## pristine Mo(110) slab, band of the C-H stretch of CH3 bonded to two Mo and Pt (the 2nd highest in wavenumber of 3 such; one mode per cell) at the reacting site after the step Pt(MeCp)Me3 → Pt(MeCp)Me2* + Me*, cell area 1.1 nm²
r2SCAN+rVV10 results
remark: such values missed their lab check in r2SCAN+rVV10; other bonds also changed, which the equation doesn't show; the product may have lower forms
harmonic wavenumber: 2913 cm-1
anharmonic wavenumber (Morse estimate): 2779 cm-1
harmonic wavenumber with D in place of H: 2121 cm-1